otherwise clean Ge₀.₈₇₅Sn₀.₁₂₅(001)(2×1) of an unrelaxed epilayer lattice-locked to germanium, −1.9% biaxial strain, reaction H* + H* → H2(g) (recombinative desorption) at the two atoms of one dimer (Ge-H and Ge-H), 2.56 nm² cell | transition-state theory on RPBE//r2SCAN+rVV10 (remark: r2SCAN+rVV10 missed its lab check on barriers; a higher saddle may lie on the way; one random arrangement of the alloy; other bonds change too; the surface rearranged as it relaxed) | log₁₀ of the first-order rate constant for barrier crossing at 300 °C, in s⁻¹ -0.7 | log₁₀ of the first-order rate constant for barrier crossing at 400 °C, in s⁻¹ 1.5 | log₁₀ of the first-order rate constant for barrier crossing at 500 °C, in s⁻¹ 3.1
Al(111) bearing 3.6 terrace Cl per nm², etch step *AlCl + *Cl → AlCl2(g) (the Al is an adatom, and takes Cl from the terrace), 1.10 nm² cell | r2SCAN+rVV10 (remark: not checked against measurements; other bonds change too; the open-shell product is less sure) | product desorption energy 2.19 eV
single gas-phase pair of neutral Ca and Mo atoms, lowest electronic state found, spin-unrestricted | scalar-relativistic LDA (remark: unlike r2SCAN's) | difference between the numbers of majority- and minority-spin electrons at 1.3 Å 2 | difference between the numbers of majority- and minority-spin electrons at 1.4 Å 2 | difference between the numbers of majority- and minority-spin electrons at 1.5 Å 2 | difference between the numbers of majority- and minority-spin electrons at 1.6 Å 2 | difference between the numbers of majority- and minority-spin electrons at 1.8 Å 2
gas-phase dissociative ionization e⁻ + [Al(NMe2)3]2 → Al(NMe2)3⁺ + Al(NMe2)3 + 2 e⁻ | r2SCAN-D4//ωB97X-D3(BJ) (remark: not checked against measurements) | thermodynamic threshold (T = 0 K) 9.20 eV
amorphous Si3N4 with 4.3 NH2 and 4.3 NH per nm², surface N atom (bonded to 2 H and 2 Si; donating an H bond to Br; 1.0 Å below the adsorbate-free surface's top heavy atom) beside reacted HBr (split into Br (with no bond to the surface) and H (on N)), coverage 0.86 per nm² | r2SCAN+rVV10 (remark: one small patch, and a learned potential made the glass; the surface is metastable, as it has a lower form; other products may be lower) | smallest bonded N–H distance 1.02 Å | largest bonded N–H distance 1.05 Å | d(N–Si) 1.86 Å | donated H-bond length (H···Br) 2.27 Å
Cl on O's site in amorphous Ga2O3, at an O site originally bonded to Ga at 1.86 Å, Ga at 1.86 Å, Ga at 1.91 Å, Fermi level at the conduction band minimum, against ½Cl2 and ½O2 | HSE06 (relaxed in HSE06) (remark: a learned potential made the glass; not checked against measurements; one site in one model; the ion has left its site, so it's more like an interstitial near a neutral vacancy; includes a lasting rearrangement of the glass) | energy of formation for charge state -1 3.84 eV
H₃PO₄-aided Si-O hydrolysis step in the aqueous etching of borosilicate glass (cluster model Si(OH)₃-OB(OH)₂), 3 further explicit waters, etchant at 1 mol/L, associative path | LC-ωPBE-D3(BJ)/SMD//B3LYP-D4 (remark: this method missed its lab check) | ΔG of the product complex vs. separated reactants (25 °C) 26.9 kJ mol⁻¹
Cu-Sn compound Cu₃Sn (space group P6₃/mmc), (10-11) top surface, current in that plane and perpendicular to [-12-10], single crystal with fully diffuse surfaces | r2SCAN + a Boltzmann size-effect model (remark: not checked against measurements; its bulk resistivity comes from a calculation that missed its lab check) | resistivity of a 5 nm wide square wire at 295 K 28.1 micro-ohm cm | resistivity of a 10 nm wide square wire at 295 K 17.4 micro-ohm cm | resistivity of a 20 nm wide square wire at 295 K 12.0 micro-ohm cm
low-density amorphous InGaZnO₄ (4.75 g/cm³), O atom (bonded to 1 In, 1 Ga and 1 Zn at 1.83 to 2.09 Å), defect-free, quenched sample 3 | HSE06 on r2SCAN geometries (remark: such values missed their lab check; a learned potential made the glass) | electric quadrupole coupling constant C_Q of the O-17 nucleus 4.57 MHz
bare TiN(100) versus amorphous SiO₂ with 4.1 OH per nm², initial uptake of MoOCl4 after the inhibitor bis(dimethylamino)dimethylsilane (100 Pa; a layer with a one-molecule gap in each cell wherever it stays), precursor at 10 Pa | transition-state theory on r2SCAN+rVV10 (no better than guessing on published processes) (remark: this method missed its lab check on sticking probabilities; first steps on ideal surfaces, not a film's selectivity; one patch of a glass that a learned potential made; the slab has a lower form; this approach missed its lab check on selectivity) | log10 of the uptake rate ratio, TiN(100) versus SiO₂, 250 °C 5.2
amorphous multicomponent oxide with In, Ga and Zn cations in a mole ratio of 2:1:1, Zn atom (bonded to 4 O; 3.46 Å from the defect) at an O vacancy holding two H (charge 0; as two H on metals; the missing O was bonded to 1 In, 1 Ga and 2 Zn; nearest metals In at 1.9 Å, Ga at 2.0 Å, Zn at 2.1 Å, Zn at 2.2 Å and Zn at 3.6 Å) | HSE06 on r2SCAN geometries (remark: such values missed their lab check; a learned potential made the glass) | ⁶⁷Zn NMR quadrupolar coupling parameter C_Q 24.5 MHz
Ru(0001) (clean surface), Cl atom (bonded to Si) of intact adsorbed SiCl2, coverage 0.99 per nm² | r2SCAN ΔSCF on r2SCAN+rVV10 geometries (remark: not checked against measurements; at best metastable, as a reacted form is lower) | Cl 2p3/2 binding energy shift relative to Cl bonded to Si in gas-phase SiCl₂ (work function of the adsorbate-free surface added) -2.34 eV | initial-state Cl 2p3/2 chemical shift referenced to Si-bonded Cl in the free SiCl₂ molecule, after adding the surface's pre-adsorption work function -0.08 eV | final-state relaxation contribution to the Cl 2p3/2 chemical shift from chlorine bonded to silicon in the free SiCl₂ molecule, vacuum-referenced by adding the adsorbate-free surface's work function -2.26 eV
tantalum(III) nitride (space group P6̄m2), He hopping between interstitial positions, at the highest saddle for diffusion in three dimensions, He next to 2 Ta and 3 N | r²SCAN | nearest He–Ta separation 1.65 Å | nearest He–N separation 1.66 Å | d(He–nearest ideal N site) 1.08 Å | site-to-site distance d for the He jump 2.94 Å
a single Ru adatom on W(110) under 3% of biaxial tension | RPBE (remark: not checked against measurements) | lowest hopping diffusion barrier 0.794 eV
gas-phase dissociation SnMe3(OiPr)⁺ → SnMe3 + OiPr⁺ (rearranged) | ωB97M-V//ωB97X-D3(BJ) (remark: not checked against measurements) | energy of dissociation at 0 K 0.74 eV
hydrogen-passivated Si₀.₅Ge₀.₅(100)-2×1 surface with a single H bonded to every dimer atom, etch step (*Si)2Ge(OH)2 + H2O(g) + H2O(g) → (*Si)Ge(OH)3 + *SiH + H2O(g) (H2O breaking the Ge-Si back bond, with a second H2O as the proton's relay; once the site has reacted with 1 H2O), at the Ge that starts bonded to O at 1.79, O at 1.81, Si at 2.40 and Si at 2.41 Å, whose 2.40 Å bond breaks, 1.22 nm² cell | rev-vdW-DF2//r2SCAN+rVV10 (remark: not checked against measurements; one random arrangement of the alloy) | total adsorption energy of the two co-adsorbed reactants (negative for exothermic adsorption) -1.06 eV | ΣE(isolated products) − ΣE(isolated reactants) 0.14 eV | rxn energy (sep. reactants → sep. products, best site found) 0.02 eV | reaction energy before product desorption (relative to isolated reactants) -0.31 eV | desorption energy of the gas-phase product 0.45 eV